Computed values

crystal & symmetry & system & method & remark & result \\
\hline
Hf$_2$S$_2$SeTe & Cm & at 1 GPa & LDA & - & density of states N(E) averaged over approximately E$_F$ ± 0.2 eV 0.108 states/eV per atom \\
C$_{10}$H$_8$As$_3$O$_6$V & C2 & - & r2SCAN+D3(BJ)-ATM & - & volume 13 Å³ per atom \\
Y2ScAlO6 & R-3 & - & PBE0 & - & computed energy gap 6.9 eV \\
HgCd$_2$S$_2$Te & P3m1 & on the lattice of HgZn2S2Te & HSE06 & - & computed energy gap 0.2 eV \\
Ti$_8$Fe$_6$IrPt & I4/mmm & -3% biaxial strain in the (110) plane & PBEsol & - & volume 13 Å³ per atom \\
hafnium(IV) sulfide & Pa-3 & - & rev-vdW-DF2 & - & volume 20 Å³ per atom \\
K$_2$Au$_2$TiSe$_4$ & C222 & - & HSE06 & - & mass density 5.601 g/cm3; nearest-neighbor distance averaged over all atoms 2.693 angstrom; cell parameter a 6.077 angstrom; lattice constant b 13.48 angstrom; c 6.052 angstrom; mean Au-site bond distance (CN = 4) 2.617 angstrom \\
BaMgAu & P-62m & - & SevenNet-0 (machine-learned potential) & doubtful: it relaxed to a cell whose proportions differ from the given one's by over 8%; without LO-TO splitting & ω$_{max}$(Γ) 162 cm-1 \\
Sb$_2$AsTe & C2/m & +4.5% shear strain between [010] and [100] & r2SCAN & - & computed energy gap 0.0 eV \\
SrSiOSe2 & P212121 & - & HSE06 & doubtful: it includes the strain energy of another functional's geometry & formation enthalpy -1.9 eV per atom \\
NiCo4Pd & P3m1 & - & PBEsol & doubtful & magnetocrystalline anisotropy energy E$_{MCA}$ (positive favors an easy axis) 0.061 meV atom⁻¹; magnetocrystalline anisotropy constant K (K > 0 for an easy axis) 0.869 MJ/m³ \\
ScPt$_2$Cd & P4/mmm & at 5 GPa & SCAN & - & computed energy gap 0.0 eV \\
Mn$_3$NP & Cmcm & spins alternating (100) planes & HSE06 & - & density of states N(E) averaged over approximately E$_F$ ± 0.4 eV 0.181 states/eV per atom; largest local magnetic moment (spin contribution) 4.111 Bohr magnetons; energy difference ΔE with respect to the ferromagnetically initialised state -350.9 meV per Mn atom \\
NiAu$_2$Sn$_4$ & C2/m & - & MACE-MPA-0 (machine-learned potential) & - & volume 23 Å³ per atom \\
B$_4$NP$_2$As & P3m1 & - & mBEEF & - & computed energy gap 0.4 eV \\
TiVN$_2$ & C2/m & +0.75% uniaxial strain along [001] & GFN1-xTB (tight binding) & - & energy difference ΔE with respect to the unstrained lattice 0.214 meV atom⁻¹; tension-positive uniaxial stress 1.270 GPa \\
Mo$_4$Zr & I4/m & - & PBEsol & - & volume 16 Å³ per atom \\
Ba$_2$MnZn$_2$As$_2$O$_2$ & I4/mmm & spins ferromagnetic & N12 & doubtful: it includes the strain energy of another functional's geometry & formation enthalpy -1.2 eV per atom \\
Cs$_2$NiRhS$_4$ & P2/c & -1% uniaxial strain along [010] & r2SCAN & - & maximum first-shell bond length around cesium 3.711 angstrom; average lateral strain 0.244 % \\
RhFe7 & Fm-3m & - & PBEsol & doubtful & density of states N(E) averaged over approximately E$_F$ ± 0.2 eV 1.510 states/eV per atom; degree of spin polarisation around E$_F$ -9.75 % \\
Na$_2$ZnSnTe$_4$ & I-4 & - & vdW-DF-C09 & doubtful: it includes the strain energy of another functional's geometry & formation enthalpy -0.4 eV per atom \\
C$_2$Cl$_3$N & Cmc2$_1$ & at 3 GPa & rVV10 & - & m$_e$* 1.26 m₀ \\
CoRh$_2$Se$_4$ & C2/m & +5.4% shear strain between [001] and [010] & r2SCAN & - & density of states N(E) averaged over approximately E$_F$ ± 0.2 eV 0.393 states/eV per atom; degree of spin polarisation around E$_F$ -3.69 %; largest local magnetic moment (spin contribution) 1.571 Bohr magnetons \\
Cu$_4$TeSe$_5$ & I4/m & - & AM05 & - & density of states N(E) averaged over approximately E$_F$ ± 0.2 eV 0.515 states/eV per atom \\